According to r2SCAN+rVV10 with HSE06 band edges, the P6₃/mmc LaSeF(101̄0)/P6₃/mmc YSF(101̄0) interface has a valence band discontinuity ΔEv (positive if higher in LaSeF) of 0.821 eV and a conduction band discontinuity ΔEc (positive if higher in LaSeF) of -0.264 eV. According to r2SCAN meta-GGA, Ag3O [P-31m] has an enthalpy of formation of -0.13 eV/atom. According to r2SCAN+rVV10, Cmcm ZrSi₂(010)/Cmcm ScGe(001), fit 3 has an ideal work of separation of 2.45 J/m², a shortest interatomic distance across the interface of 2.68 Å and a CPD of 0.534 eV. At the r2SCAN+rVV10 with HSE06 band edges level, P-4m2 InGaSb2(100) [zincblende (110)] on F-43m CdTe(110) shows a valence band discontinuity ΔEv (positive if higher in InGaSb₂) of 0.761 eV and a conduction band discontinuity ΔEc (positive if higher in InGaSb₂) of -0.418 eV. According to r2SCAN+rVV10, Pnma La₂TiO₅(100)/Fdd2 Sr₃As₄(010), fit 2 has an ideal work of separation of 0.967 J/m², a shortest interatomic distance across the interface of 2.36 Å and a potential step due to the interface dipole of 0.138 eV. At the r2SCAN+rVV10 level, Pm3̄m ScPt(110)/Pmmn CuTe(001), fit 2 shows an ideal work of separation of 1.20 J/m², a shortest interatomic distance across the interface of 2.70 Å and a CPD of -0.975 eV. At the r2SCAN+rVV10 level, P6₃/mmc Re(101̄0)/R3̄m CuAlO₂(011̄2) (remark: this method failed a lab check: work of separation) shows an ideal work of separation of 1.88 J/m². According to r2SCAN+rVV10 with HSE06 band edges, Pm-3m PbTiO3(110) on P21/m In6S7(100) has a valence band discontinuity ΔEv (positive if higher in PbTiO₃) of -1.72 eV and a conduction band discontinuity ΔEc (positive if higher in PbTiO₃) of 0.285 eV.